Calculated properties

Mg2SiO4 (magnesium orthosilicate) in P-3m1, Pb at the Si position, 1 in 4 by HSE06 → calculated widest gap near the Fermi level 3.889 eV, calculated gap between filled and empty levels 3.889 eV [lab value: undoped Mg2SiO4 (forsterite, Pnma): band gap = 8.4 eV (single crystal)]
Ga2AuSc3 in P4/mmm by SOGGA → volume 18.3 Å³ per atom